- bare Cu(111), reaction [C4H10O3Si]H* + Ru(EtCp)2 → [C4H10O3Si]Ru(EtCp)* + EtCpH (Ru(EtCp)2 = bis(ethylcyclopentadienyl)ruthenium) at a full inhibitor layer of butyltrihydroxysilane (bound by Si(nBu)(OH)3 → SiC4H11O3* + ½ H2; 5.4 per nm²), less one molecule per cell,, 1.48 nm² cell, gas at 10 Pa: transition-state theory on optB88-vdW//r²SCAN+rVV10 (remark: not checked against measurements; from a constrained structure, not a true saddle; the final products' energy is unknown; the reference layer relaxed to a lower form; with estimated vibrations) log10 of the net rate per site in s⁻¹, ignoring competing reactions (150 °C) -45.5, log10 of the net rate per site in s⁻¹, ignoring competing reactions (250 °C) -36.9, log10 of the net rate per site in s⁻¹, ignoring competing reactions (350 °C) -31.1
- amorphous HfO2 with 6.7×10¹⁴ OH/cm², reaction SiH3Cl → SiH3* + Cl*, 1.19 nm² cell, gas at 10 Pa: transition-state theory on rev-vdW-DF2//r²SCAN+rVV10 (remark: this method missed its lab check on sticking probabilities; a lower path may exist; an adduct forms first, over the path's highest saddle; one patch of a glass that a learned potential made; other bonds change too; the product can fall back, so it assumes a further step that takes 1 s) log10 of the net rate per site in s⁻¹, ignoring competing reactions (150 °C) 1.2, log10 of the net rate per site in s⁻¹, ignoring competing reactions (250 °C) -1.4, log10 of the net rate per site in s⁻¹, ignoring competing reactions (350 °C) -3.2, log10 of the net rate per site in s⁻¹, ignoring competing reactions (450 °C) -4.5
- amorphous SiO2 with 4.1×10¹⁴ OH/cm², reaction Mo(MeCp)(CO)2(NO) → Mo(MeCp)(CO)(NO)* + CO (Mo(MeCp)(CO)2(NO) = dicarbonyl(methylcyclopentadienyl)(nitrosyl)molybdenum) at a full inhibitor layer of (dimethylamino)trimethylsilane (bound by SiMe3(NMe2) + H* → SiC3H9* + C2H7N; 2.8 per nm²), 1.45 nm² cell: optB88-vdW//r²SCAN+rVV10 (remark: not checked against measurements; one patch of a glass that a learned potential made; the slab has a lower form) transition-state energy (relative to the separated reactants) 1.65 eV, activation barrier (from the adsorbed state) 2.42 eV, shift of the transition-state energy by the inhibitor (inhibited less uninhibited surface, each at its best site) 0.97 eV, reaction energy (from the separated reactants to the adsorbed products) 1.27 eV, reaction energy (from the separated reactants to the separated products) 1.44 eV
- bare W(110), H2O adsorbed on a full inhibitor layer of butylamine (bound by BuNH2 → C4H10N* + ½ H2; 6.1 per nm²), 1.48 nm² cell: transition-state theory on rev-vdW-DF2//r²SCAN+rVV10 (remark: r2SCAN+rVV10 missed its lab check on layers' densities and losses) log10 of the rate constant of molecular desorption in s⁻¹ (150 °C) 12.8, log10 of the rate constant of molecular desorption in s⁻¹ (250 °C) 12.8, log10 of the rate constant of molecular desorption in s⁻¹ (350 °C) 12.7, log10 of the rate constant of molecular desorption in s⁻¹ (450 °C) 12.7
- bare Ru(0001) versus amorphous Si3N4 with 4.3 NH2 and 4.3 NH per nm², initial uptake of tris(acetylacetonato)iridium with no inhibitor, precursor at 10 Pa: transition-state theory on rev-vdW-DF2//r²SCAN+rVV10 (no better than guessing on published processes) (remark: this method missed its lab check on sticking probabilities; first steps on ideal surfaces, not a film's selectivity; one patch of a glass that a learned potential made; the slab has a lower form; this approach missed its lab check on selectivity; uptake on Ru(0001) may be too high) log10 of the uptake rate on Ru(0001) over that on Si3N4 (150 °C) 18.0, log10 of the uptake rate on Ru(0001) over that on Si3N4 (250 °C) 15.9, log10 of the uptake rate on Ru(0001) over that on Si3N4 (350 °C) 14.5
- TiN(111):F (one F in each N site of the next layer to grow), reaction MoOCl4 → MoCl4* + O* (in which further bonds part too), 0.93 nm² cell: r²SCAN+rVV10 (remark: this method missed its lab check on barriers; a structure isn't fully relaxed; its electronic state is in doubt; other bonds change too; the path was followed in a higher electronic state; the saddle may be that of another motion) transition-state energy (relative to the separated reactants) -1.05 eV, largest barrier from a minimum on the path itself 1.05 eV
- clean (10-10) surface of ruthenium, reaction MoCl5 → MoCl4* + Cl* at a full inhibitor layer of aniline (bound by aniline → C6H6N* + ½ H2; 3.3 per nm²), less one molecule per cell,, 0.92 nm² cell, gas at 10 Pa: transition-state theory on optB88-vdW//r²SCAN+rVV10 (remark: not checked against measurements; its electronic state is in doubt; r2SCAN+rVV10's magnetism here may be an artefact; the inhibitors move aside, over an unknown barrier; with estimated vibrations) log10 of the forward rate per site in s⁻¹, ignoring the reverse reaction (400 °C) 4.1
- Mo(110), with half a layer of O in threefold hollows (2×1), reaction Ru(EtCp)2 → C14H17Ru* + H* (by C-H scission, on the surface's metal atoms; Ru(EtCp)2 = bis(ethylcyclopentadienyl)ruthenium) at a full inhibitor layer of (dimethylamino)trimethylsilane (bound by SiMe3(NMe2) → SiC3H9* + C2H6N*; 1.1 per nm²), 1.82 nm² cell: r²SCAN+rVV10 (remark: not checked against measurements; an unconfirmed saddle; the inhibitors move aside, over an unknown barrier) transition-state energy (relative to the separated reactants) 0.36 eV, activation barrier (from the adsorbed state) 1.29 eV, shift of the transition-state energy by the inhibitor (inhibited less uninhibited surface, each at its best site) 0.79 eV
- bare TiC(100) versus amorphous SiO2 with 4.1 OH per nm², initial uptake of MoOCl4 with no inhibitor, precursor at 10 Pa: transition-state theory on rev-vdW-DF2//r²SCAN+rVV10 (no better than guessing on published processes) (remark: this method missed its lab check on sticking probabilities; first steps on ideal surfaces, not a film's selectivity; one patch of a glass that a learned potential made; the slab has a lower form; this approach missed its lab check on selectivity; uptake on TiC(100) may be too high) log10 of the uptake rate on TiC(100) over that on SiO2 (250 °C) 2.3, log10 of the uptake rate on TiC(100) over that on SiO2 (400 °C) 2.9, log10 of the uptake rate on TiC(100) over that on SiO2 (550 °C) 3.2
- amorphous MoO3 slab with a surface OH density of 4.1 per nm², modeling the native oxide on molybdenum, reaction O-H* + Mo(MeCp)(CO)2(NO) → O-Mo(CO)2(NO)* + MeCpH (Mo(MeCp)(CO)2(NO) = dicarbonyl(methylcyclopentadienyl)(nitrosyl)molybdenum), 1.46 nm² cell, gas at 10 Pa: transition-state theory on r²SCAN+rVV10 (remark: this method missed its lab check on sticking probabilities; a higher saddle may lie on the way; a lower path may exist; a spin crossing wasn't calculated; a structure isn't fully relaxed; one patch of a glass that a learned potential made; with estimated vibrations) log10 of the net rate per site in s⁻¹, ignoring competing reactions (150 °C) -4.2, log10 of the net rate per site in s⁻¹, ignoring competing reactions (250 °C) -3.9, log10 of the net rate per site in s⁻¹, ignoring competing reactions (350 °C) -3.7, log10 of the net rate per site in s⁻¹, ignoring competing reactions (450 °C) -3.5